{"compound": "UAu₂Al₂", "space_group": "Cmme", "method": "rVV10", "remark": "not the ground state", "DOS within ~0.2 eV of EF [states/eV per atom]": 1.320, "spin polarisation of the electronic states near the Fermi level [%]": 54.24, "highest spin magnetic moment among all atomic sites [μ_B]": 2.297}
{"compound": "LaCoIrGe₂(100) slab", "space_group": "I4̄m2", "system": "slab thickness = 8.2 Å", "method": "GAM", "DOS within ~0.2 eV of EF [states/eV per atom]": 0.691}
{"compound": "Pt₄Ni₅(100) slab", "space_group": "I4/mmm", "system": "slab thickness = 3.9 Å", "method": "GGA-PBEsol", "DOS within ~0.2 eV of EF [states/eV per atom]": 1.706, "spin polarisation of the electronic states near the Fermi level [%]": -73.31, "highest spin magnetic moment among all atomic sites [μ_B]": 0.868}
{"compound": "Mg3Sc3CuGe2", "space_group": "P-62m", "method": "vdW-DF-C09", "DOS within ~0.2 eV of EF [states/eV per atom]": 0.390}
{"compound": "CaAuIn", "space_group": "Pnma", "system": "(100) surface, 14.6 Å film", "method": "WC", "DOS within ~0.2 eV of EF [states/eV per atom]": 0.501}
{"compound": "ordered W₀.₅Mo₀.₅Si", "space_group": "P4mm", "method": "r2SCAN+SOC", "DOS within ~0.2 eV of EF [states/eV per atom]": 0.285, "average band velocity magnitude at EF [10⁵ m/s]": 4.192}
{"compound": "Nb₂W₃Mo₄(112̄0) slab", "space_group": "P3̄m1", "system": "slab thickness = 4.5 Å", "method": "HSE", "DOS within ~0.2 eV of EF [states/eV per atom]": 0.626}
{"compound": "Zr₂NbCN₂(110) slab", "space_group": "I4/mmm", "system": "slab thickness = 9.0 Å", "method": "DFT-LDA", "DOS within ~0.2 eV of EF [states/eV per atom]": 0.382}
{"compound": "CoPd₂Al₃(110) slab", "space_group": "P4/mmm", "system": "slab thickness = 6.2 Å", "method": "GGA-PBEsol", "DOS within ~0.2 eV of EF [states/eV per atom]": 0.526, "spin polarisation of the electronic states near the Fermi level [%]": -13.19, "highest spin magnetic moment among all atomic sites [μ_B]": 0.365}
{"compound": "YbAu₃(100) slab", "space_group": "Pmmn", "system": "slab thickness = 7.4 Å", "method": "HSE", "remark": "doubtful", "DOS within ~0.2 eV of EF [states/eV per atom]": 0.307}
{"compound": "LaPdAuIn", "space_group": "R3m", "method": "GGA-PBEsol", "DOS within ~0.2 eV of EF [states/eV per atom]": 0.617, "average band velocity magnitude at EF [10⁵ m/s]": 5.310, "Hill-averaged shear modulus GH [GPa]": 27.55, "Hill-averaged Young's modulus [GPa]": 74.22, "second-order elastic constant C11 [GPa]": 136.0, "second-order elastic constant C12 [GPa]": 84.75}
{"compound": "VWRu", "space_group": "P4/nmm", "method": "HSE", "DOS within ~0.2 eV of EF [states/eV per atom]": 0.401}
{"compound": "ScPd2Ga", "space_group": "Fm-3m", "system": "(110) surface, 20.0 Å film", "method": "r²SCAN", "DOS within ~0.2 eV of EF [states/eV per atom]": 0.498}
{"compound": "RhCu₂Al₃", "space_group": "P4/mmm", "method": "HSE", "DOS within ~0.2 eV of EF [states/eV per atom]": 0.309}
{"compound": "Co₂Pd₆Ni(100) slab", "space_group": "Fmmm", "system": "slab thickness = 5.7 Å", "method": "GGA-PBEsol", "DOS within ~0.2 eV of EF [states/eV per atom]": 1.242, "spin polarisation of the electronic states near the Fermi level [%]": -68.37, "highest spin magnetic moment among all atomic sites [μ_B]": 2.166}
{"compound": "Co₂PdSi₂(100) slab", "space_group": "P4/mbm", "system": "slab thickness = 6.6 Å", "method": "vdW-DF-C09", "DOS within ~0.2 eV of EF [states/eV per atom]": 0.740, "spin polarisation of the electronic states near the Fermi level [%]": -14.65, "highest spin magnetic moment among all atomic sites [μ_B]": 0.729}
{"compound": "Ta₂NbGe₂(100) slab", "space_group": "P4/mbm", "system": "slab thickness = 3.4 Å", "method": "WC", "DOS within ~0.2 eV of EF [states/eV per atom]": 1.062}
{"compound": "Heusler UNi₂In", "method": "r²SCAN", "DOS within ~0.2 eV of EF [states/eV per atom]": 1.406, "average band velocity magnitude at EF [10⁵ m/s]": 1.956}
{"compound": "Ni₅Ge(010) slab", "space_group": "Cmmm", "system": "slab thickness = 15.5 Å", "method": "HISS", "remark": "doubtful: the cells may be in different spin or electronic states, so their differences needn't come from the stated change", "DOS within ~0.2 eV of EF [states/eV per atom]": 0.237, "spin polarisation of the electronic states near the Fermi level [%]": 16.01, "highest spin magnetic moment among all atomic sites [μ_B]": 0.879}
{"compound": "ordered Zr₀.₇₅Ti₀.₂₅N(100) slab", "space_group": "I4/mmm", "system": "slab thickness = 4.5 Å", "method": "optB88-vdW", "remark": "doubtful", "DOS within ~0.2 eV of EF [states/eV per atom]": 0.479}
{"compound": "La₃RhAl₃Ge₂(101̄0) slab", "space_group": "P6̄2m", "system": "slab thickness = 18.7 Å", "method": "GGA-PBEsol", "DOS within ~0.2 eV of EF [states/eV per atom]": 0.490}
{"compound": "Ti₂FeAl₃(101̄0) slab", "space_group": "P6₃/mmc", "system": "slab thickness = 4.4 Å", "method": "GGA-PBEsol", "DOS within ~0.2 eV of EF [states/eV per atom]": 0.900, "spin polarisation of the electronic states near the Fermi level [%]": 4.82, "highest spin magnetic moment among all atomic sites [μ_B]": 0.474}
{"compound": "Ti2Pd5", "space_group": "C2/c", "system": "(001) surface, 3.5 Å film", "method": "r²SCAN", "DOS within ~0.2 eV of EF [states/eV per atom]": 0.742}
{"compound": "Ba₂IrO₄(100) slab", "space_group": "I4/mmm", "system": "slab thickness = 6.0 Å", "method": "DFT-LDA", "DOS within ~0.2 eV of EF [states/eV per atom]": 0.815}
{"compound": "MgNi₃(0001) slab", "space_group": "P6₃/mmc", "system": "slab thickness = 8.2 Å", "method": "GGA-PBEsol", "DOS within ~0.2 eV of EF [states/eV per atom]": 1.193, "spin polarisation of the electronic states near the Fermi level [%]": -59.00, "highest spin magnetic moment among all atomic sites [μ_B]": 0.505}
{"compound": "WPt₁₂(001) slab", "space_group": "Im3̄", "system": "slab thickness = 11.1 Å", "method": "GAM", "DOS within ~0.2 eV of EF [states/eV per atom]": 1.229}
{"compound": "Hf3Ti2In3", "space_group": "P63/mcm", "system": "(10-10) surface, 14.2 Å film", "method": "r2SCAN+SOC", "DOS within ~0.2 eV of EF [states/eV per atom]": 1.153}
{"compound": "Zr₂Al₃(110) slab", "space_group": "P4/m", "system": "slab thickness = 4.7 Å", "method": "HSE", "DOS within ~0.2 eV of EF [states/eV per atom]": 0.825}
{"compound": "Sc3In2Te6", "space_group": "C2/m", "system": "(110) surface, 5.9 Å film", "method": "GGA-PBEsol", "DOS within ~0.2 eV of EF [states/eV per atom]": 0.422}
{"compound": "Hf₄C₂SbAs", "space_group": "P6̄m2", "method": "r2SCAN+D3(BJ)-ATM", "DOS within ~0.2 eV of EF [states/eV per atom]": 0.481}
{"compound": "Rb4PtAs2", "space_group": "R-3m", "system": "(11-20) surface, 11.6 Å film", "method": "MS-B86bl", "DOS within ~0.2 eV of EF [states/eV per atom]": 1.035}
{"compound": "Np₂Pd₂In(100) slab", "space_group": "P4/mbm", "system": "slab thickness = 3.8 Å", "method": "DFT-LDA", "remark": "not the ground state; doubtful", "DOS within ~0.2 eV of EF [states/eV per atom]": 3.876}